{"formula": "chalcopyrite copper thiogallate", "sg": "I-42d", "xc": "r²SCAN", "B/G ratio": 2.18, "P-wave velocity V_P [km s⁻¹]": 5.60, "shear wave velocity [km s⁻¹]": 2.99, "mean sound speed [km s⁻¹]": 3.34, "Debye temperature [K]": 375, "minimum lattice thermal conductivity κ_min [W/mK]": 0.92, "measured": "Debye temperature 356 K (single crystal)"}
{"formula": "Cu3Al", "sg": "Pmmm", "xc": "r²SCAN", "remark": "metallic, and in good metals electrons carry most of the heat", "B/G ratio": 3.59, "P-wave velocity V_P [km s⁻¹]": 5.25, "shear wave velocity [km s⁻¹]": 2.37, "mean sound speed [km s⁻¹]": 2.67, "Debye temperature [K]": 346, "minimum lattice thermal conductivity κ_min [W/mK]": 1.1}
{"formula": "LaNb2Ru2", "sg": "I4/mmm", "xc": "r²SCAN", "remark": "metallic, and in good metals electrons carry most of the heat", "B/G ratio": 4.50, "P-wave velocity V_P [km s⁻¹]": 4.65, "shear wave velocity [km s⁻¹]": 1.92, "mean sound speed [km s⁻¹]": 2.18, "Debye temperature [K]": 235, "minimum lattice thermal conductivity κ_min [W/mK]": 0.62}
{"formula": "VPd6Ag", "sg": "P4/mmm", "xc": "r²SCAN", "remark": "metallic, and in good metals electrons carry most of the heat", "B/G ratio": 3.02, "P-wave velocity V_P [km s⁻¹]": 4.72, "shear wave velocity [km s⁻¹]": 2.26, "mean sound speed [km s⁻¹]": 2.54, "Debye temperature [K]": 307, "minimum lattice thermal conductivity κ_min [W/mK]": 0.85}
{"formula": "ScZr2Ni9", "sg": "P4/mmm", "xc": "r²SCAN", "remark": "metallic, and in good metals electrons carry most of the heat", "B/G ratio": 2.05, "P-wave velocity V_P [km s⁻¹]": 5.96, "shear wave velocity [km s⁻¹]": 3.24, "mean sound speed [km s⁻¹]": 3.61, "Debye temperature [K]": 462, "minimum lattice thermal conductivity κ_min [W/mK]": 1.3}
{"formula": "Ba2PtAu3", "sg": "Pmm2", "xc": "r²SCAN", "remark": "metallic, and in good metals electrons carry most of the heat", "B/G ratio": 3.18, "P-wave velocity V_P [km s⁻¹]": 2.77, "shear wave velocity [km s⁻¹]": 1.30, "mean sound speed [km s⁻¹]": 1.47, "Debye temperature [K]": 144, "minimum lattice thermal conductivity κ_min [W/mK]": 0.33}
{"formula": "C17H16OS", "sg": "P-1", "xc": "r2SCAN+rVV10", "B/G ratio": 3.06, "P-wave velocity V_P [km s⁻¹]": 3.51, "shear wave velocity [km s⁻¹]": 1.67, "mean sound speed [km s⁻¹]": 1.88, "Debye temperature [K]": 266, "minimum lattice thermal conductivity κ_min [W/mK]": 0.86}
{"formula": "Ho2Zn17", "sg": "R-3m", "xc": "r²SCAN", "remark": "metallic, and in good metals electrons carry most of the heat", "B/G ratio": 1.52, "P-wave velocity V_P [km s⁻¹]": 4.71, "shear wave velocity [km s⁻¹]": 2.79, "mean sound speed [km s⁻¹]": 3.09, "Debye temperature [K]": 370, "minimum lattice thermal conductivity κ_min [W/mK]": 0.93}
{"formula": "Ni2RhS4", "sg": "P-1", "xc": "r²SCAN", "remark": "metallic, and in good metals electrons carry most of the heat", "B/G ratio": 1.90, "P-wave velocity V_P [km s⁻¹]": 5.71, "shear wave velocity [km s⁻¹]": 3.17, "mean sound speed [km s⁻¹]": 3.53, "Debye temperature [K]": 424, "minimum lattice thermal conductivity κ_min [W/mK]": 1.1}
{"formula": "Tl3Ca2UTe6", "sg": "C2/m", "xc": "r2SCAN+rVV10", "B/G ratio": 1.80, "P-wave velocity V_P [km s⁻¹]": 2.84, "shear wave velocity [km s⁻¹]": 1.60, "mean sound speed [km s⁻¹]": 1.79, "Debye temperature [K]": 163, "minimum lattice thermal conductivity κ_min [W/mK]": 0.32}
{"formula": "AgGeSeS2", "sg": "C2/m", "xc": "r2SCAN+rVV10", "remark": "metallic, and in good metals electrons carry most of the heat", "B/G ratio": 2.01, "P-wave velocity V_P [km s⁻¹]": 3.04, "shear wave velocity [km s⁻¹]": 1.66, "mean sound speed [km s⁻¹]": 1.85, "Debye temperature [K]": 194, "minimum lattice thermal conductivity κ_min [W/mK]": 0.44}
{"formula": "CoIrF6", "sg": "R-3", "xc": "r2SCAN+U", "B/G ratio": 1.48, "P-wave velocity V_P [km s⁻¹]": 3.44, "shear wave velocity [km s⁻¹]": 2.05, "mean sound speed [km s⁻¹]": 2.27, "Debye temperature [K]": 292, "minimum lattice thermal conductivity κ_min [W/mK]": 0.78}
{"formula": "NiSn(PO4)2", "sg": "P21/m", "xc": "r2SCAN+U", "B/G ratio": 1.15, "P-wave velocity V_P [km s⁻¹]": 5.42, "shear wave velocity [km s⁻¹]": 3.44, "mean sound speed [km s⁻¹]": 3.78, "Debye temperature [K]": 498, "minimum lattice thermal conductivity κ_min [W/mK]": 1.3}
{"formula": "Sr2Ni3IrGe4", "sg": "P-4m2", "xc": "r²SCAN", "remark": "metallic, and in good metals electrons carry most of the heat", "B/G ratio": 1.95, "P-wave velocity V_P [km s⁻¹]": 4.50, "shear wave velocity [km s⁻¹]": 2.49, "mean sound speed [km s⁻¹]": 2.77, "Debye temperature [K]": 317, "minimum lattice thermal conductivity κ_min [W/mK]": 0.78}
{"formula": "Sr2Pd3ZnGa4", "sg": "P-4m2", "xc": "r²SCAN", "remark": "metallic, and in good metals electrons carry most of the heat", "B/G ratio": 3.89, "P-wave velocity V_P [km s⁻¹]": 3.94, "shear wave velocity [km s⁻¹]": 1.73, "mean sound speed [km s⁻¹]": 1.95, "Debye temperature [K]": 214, "minimum lattice thermal conductivity κ_min [W/mK]": 0.56}
{"formula": "Sr4Bi2O9", "sg": "P21/c", "xc": "r²SCAN", "B/G ratio": 2.07, "P-wave velocity V_P [km s⁻¹]": 5.14, "shear wave velocity [km s⁻¹]": 2.79, "mean sound speed [km s⁻¹]": 3.11, "Debye temperature [K]": 372, "minimum lattice thermal conductivity κ_min [W/mK]": 0.96}